Calculated properties

compound & space group & system & functional & remark & result \\
\hline
H4Mn2P2SO9 & P1 & far pair & GGA-PBEsol & not the ground state & total spin moment m$_{s}$ of the cell 16 Bohr magnetons; maximum local spin moment 3.350 Bohr magnetons \\
hexagonal Ga$_{2}$S$_{3}$ & - & antimony incorporated on the sulfur sublattice (Sb$_{S}$) (site 1 of 3), 1/18 substitution & PBEsol+D3 & doubtful & total spin moment m$_{s}$ of the cell 0.179 Bohr magnetons; maximum local spin moment 0.037 Bohr magnetons \\
rhombohedral Hg$_{2}$NiTeO$_{6}$ & #148 & neutral mercury monovacancy (V$_{Hg}$), supercell of 40 atoms & r2SCAN meta-GGA & not the ground state & total spin moment m$_{s}$ of the cell 9.991 Bohr magnetons; maximum local spin moment 1.829 Bohr magnetons \\
alpha-KB3H8 & - & Zn substituting for B (4-fold site), 8.33% Zn & GGA-PBEsol & - & total spin moment m$_{s}$ of the cell 0.999 Bohr magnetons; maximum local spin moment 0.165 Bohr magnetons \\
orthorhombic Cs$_{2}$MnSe$_{2}$ & #72 & neutral fluorine interstitial (F$_{i}$), supercell of 30 atoms & GGA-PBEsol & not the ground state & total spin moment m$_{s}$ of the cell 29 Bohr magnetons; maximum local spin moment 4.228 Bohr magnetons \\
monoclinic CsGaSe$_{2}$ & #15 & chlorine incorporated on the selenium sublattice (Cl$_{Se}$), 1/16 substitution & GGA-PBEsol & - & total spin moment m$_{s}$ of the cell 1 Bohr magnetons; maximum local spin moment 0.239 Bohr magnetons \\
monoclinic CdGa$_{2}$Se$_{2}$Te$_{2}$ & #5 & bismuth incorporated on the tellurium sublattice (Bi$_{Te}$), 1/10 substitution & r2SCAN meta-GGA & - & total spin moment m$_{s}$ of the cell 1 Bohr magnetons; maximum local spin moment 0.287 Bohr magnetons \\
Bi2Se2Te & - & P substituting for Se (6-fold site) in a sheet, 1 in 14 & r2SCAN meta-GGA & doubtful: the moment doesn't fit the electron count, so bands are partly filled on this k-mesh & total spin moment m$_{s}$ of the cell 0.500 Bohr magnetons; maximum local spin moment 0.126 Bohr magnetons \\
triclinic NiV$_{2}$F$_{12}$ & #2 & neutral nickel antisite on the vanadium site (Ni$_{V}$), supercell of 45 atoms & rVV10 & - & total spin moment m$_{s}$ of the cell 7 Bohr magnetons; maximum local spin moment 1.813 Bohr magnetons \\
rhombohedral Ga$_{3}$Al$_{5}$P$_{7}$As & #160 & neutral interstitial gallium (Ga$_{i}$), supercell of 48 atoms & r2SCAN meta-GGA & doubtful & total spin moment m$_{s}$ of the cell 0.214 Bohr magnetons; maximum local spin moment 0.010 Bohr magnetons \\
orthorhombic Sr$_{3}$Sn$_{2}$O$_{7}$ & #63 & carbon incorporated on the oxygen sublattice (C$_{O}$) (site 1 of 4), 1/14 substitution & r2SCAN+D3(BJ)-ATM & - & total spin moment m$_{s}$ of the cell 2 Bohr magnetons; maximum local spin moment 1.248 Bohr magnetons \\
CsRbTl2I4 & P2/m & Sr substituting for Cs, 1 in 4 & r2SCAN meta-GGA & doubtful: the moment doesn't fit the electron count, so bands are partly filled on this k-mesh & total spin moment m$_{s}$ of the cell 0.834 Bohr magnetons; maximum local spin moment 0.265 Bohr magnetons \\
fergusonite LaNbO$_{4}$ & - & cadmium incorporated on the lanthanum sublattice (Cd$_{La}$), 1/4 substitution & r2SCAN+D3(BJ) & - & total spin moment m$_{s}$ of the cell 1 Bohr magnetons; maximum local spin moment 0.121 Bohr magnetons \\
rhombohedral Gd$_{7}$RuI$_{12}$ & #148 & bromine incorporated on the iodine sublattice (Br$_{I}$) (site 2 of 2), doped with 8.33% bromine & GGA-PBEsol & - & total spin moment m$_{s}$ of the cell 50.01 Bohr magnetons; maximum local spin moment 6.968 Bohr magnetons \\
rhombohedral AcOH & #166 & phosphorus incorporated on the oxygen sublattice (P$_{O}$), 1/8 substitution & r2SCAN+rVV10 & - & total spin moment m$_{s}$ of the cell 1 Bohr magnetons; maximum local spin moment 0.491 Bohr magnetons \\
Cs2AgCl & Cmcm & neutral Cl vacancy, 40-atom cell & DFT-LDA & doubtful & total spin moment m$_{s}$ of the cell 0.004 Bohr magnetons; maximum local spin moment 0.001 Bohr magnetons \\
Ga5P3As2 & Imm2 & neutral Ga vacancy (next to 3 As and 1 P), 50-atom cell & AK13 & doubtful: the moment doesn't fit the electron count, so bands are partly filled on this k-mesh & total spin moment m$_{s}$ of the cell 1.499 Bohr magnetons; maximum local spin moment 0.313 Bohr magnetons \\
Mg4Sc5Ni & P4/mmm & Cd substituting for Mg (site 1 of 2), 25% Cd & r2SCAN meta-GGA & doubtful: a missing or small moment may come from starting with too little spin, or none & total spin moment m$_{s}$ of the cell 0.002 Bohr magnetons; maximum local spin moment 0.000 Bohr magnetons \\
orthorhombic AlVO$_{4}$ & #30 & bromine incorporated on the oxygen sublattice (Br$_{O}$) (next to 2 Al and 1 V), 1/16 substitution & r2SCAN+D3(BJ)-ATM & - & total spin moment m$_{s}$ of the cell 1 Bohr magnetons \\
rhombohedral Ti$_{4}$MnSe$_{8}$ & #166 & arsenic incorporated on the selenium sublattice (As$_{Se}$) (3-fold site), 1/16 substitution & HSE06 hybrid DFT & - & total spin moment m$_{s}$ of the cell 10.6 Bohr magnetons; maximum local spin moment 4.419 Bohr magnetons \\
hexagonal WSSe & #187 & bismuth incorporated on the selenium sublattice (Bi$_{Se}$), doped with 12.5% bismuth & HSE12 & doubtful: a missing or small moment may come from starting with too little spin, or none & total spin moment m$_{s}$ of the cell 0.000 Bohr magnetons; maximum local spin moment 0.000 Bohr magnetons \\
monoclinic LaScNiS$_{3}$ & #11 & neutral nickel monovacancy (V$_{Ni}$), supercell of 24 atoms & PBE0 & doubtful & total spin moment m$_{s}$ of the cell 0.500 Bohr magnetons; maximum local spin moment 0.251 Bohr magnetons \\
monoclinic K$_{2}$ThSnSe$_{4}$ & #10 & neutral thorium antisite on the potassium site (Th$_{K}$) (site 2 of 2), supercell of 32 atoms & GGA-PBEsol & doubtful & total spin moment m$_{s}$ of the cell 0.105 Bohr magnetons; maximum local spin moment 0.021 Bohr magnetons \\
Ba4Ta2O9 & P63/m & Lu substituting for Ba (site 3 of 3), 1 in 8 & r2SCAN meta-GGA & - & total spin moment m$_{s}$ of the cell 1 Bohr magnetons; maximum local spin moment 0.225 Bohr magnetons \\
RbNaHg2Br6 & R-3 & Ag substituting for Hg, 1 in 8 & GGA-PBEsol & - & total spin moment m$_{s}$ of the cell 1 Bohr magnetons; maximum local spin moment 0.279 Bohr magnetons \\
YS2 & C2/m & Zr substituting for Y, 1 in 8 & r2SCAN+D3(BJ)-ATM & - & total spin moment m$_{s}$ of the cell 1 Bohr magnetons; maximum local spin moment 0.459 Bohr magnetons \\
Na4OI2 & I4/mmm & Se substituting for I, 1 in 10 & GGA-PBEsol & - & total spin moment m$_{s}$ of the cell 1 Bohr magnetons; maximum local spin moment 0.232 Bohr magnetons \\
GeS2 & I-42d & Ga substituting for Ge, 1 in 16 & r2SCAN meta-GGA & - & total spin moment m$_{s}$ of the cell 0.945 Bohr magnetons; maximum local spin moment 0.074 Bohr magnetons \\
monoclinic RbCuCl$_{3}$ & #15 & neutral lithium interstitial (Li$_{i}$), supercell of 40 atoms & GGA-PBEsol & doubtful: the moment doesn't fit the electron count, so bands are partly filled on this k-mesh & total spin moment m$_{s}$ of the cell 6.681 Bohr magnetons; maximum local spin moment 0.499 Bohr magnetons \\
trigonal Rb$_{2}$LiAlH$_{6}$ & #164 & neutral lithium monovacancy (V$_{Li}$), supercell of 60 atoms & BEEF-vdW & - & total spin moment m$_{s}$ of the cell 0.984 Bohr magnetons; maximum local spin moment 0.033 Bohr magnetons \\
cotunnite-type EuCl$_{2}$ & - & neutral interstitial chlorine (Cl$_{i}$), supercell of 24 atoms & HSE06 hybrid DFT & - & total spin moment m$_{s}$ of the cell 55 Bohr magnetons; maximum local spin moment 6.926 Bohr magnetons \\
orthorhombic GaAl$_{6}$N$_{7}$ & #44 & silicon incorporated on the aluminum sublattice (Si$_{Al}$) (site 3 of 3), doped with 8.33% silicon & r2SCAN meta-GGA & doubtful & total spin moment m$_{s}$ of the cell 0.343 Bohr magnetons; maximum local spin moment 0.012 Bohr magnetons \\